First-principles data

crystal & symmetry & case & functional & remark & result \\
\hline
Se4 Te1 Ti1 & C2/m & - & r²SCAN+rVV10 & - & computed bandgap energy 0.16 eV \\
wurtzite AlN & P6$_{3}$mc & vacancy–vacancy defect pair ($\mathrm{V_{N}}$–$\mathrm{V_{Al}}$) & DFT-r2SCAN & v_Al can rearrange into a lower defect & E$_{bind}$ ($\mathrm{V_{Al}}^{•}$ + $\mathrm{V_{N}}^{••}$ ⇌ ($\mathrm{V_{Al}}$-$\mathrm{V_{N}}$)$^{•••}$, isolated defects minus complex) 2.17 eV; E$_{bind}$ ($\mathrm{V_{Al}}^{•}$ + $\mathrm{V_{N}}^{•}$ ⇌ ($\mathrm{V_{Al}}$-$\mathrm{V_{N}}$)$^{••}$, isolated defects minus complex) 2.83 eV; E$_{bind}$ ($\mathrm{V_{Al}}^{×}$ + $\mathrm{V_{N}}^{•}$ ⇌ ($\mathrm{V_{Al}}$-$\mathrm{V_{N}}$)$^{•}$, isolated defects minus complex) 2.47 eV; E$_{bind}$ ($\mathrm{V_{Al}}$′ + $\mathrm{V_{N}}^{•}$ ⇌ ($\mathrm{V_{Al}}$-$\mathrm{V_{N}}$)$^{×}$, isolated defects minus complex) 2.76 eV; E$_{bind}$ ($\mathrm{V_{Al}}$′′ + $\mathrm{V_{N}}^{•}$ ⇌ ($\mathrm{V_{Al}}$-$\mathrm{V_{N}}$)′, isolated defects minus complex) 2.98 eV; E$_{bind}$ ($\mathrm{V_{Al}}$′′′ + $\mathrm{V_{N}}^{•}$ ⇌ ($\mathrm{V_{Al}}$-$\mathrm{V_{N}}$)′′, isolated defects minus complex) 3.32 eV \\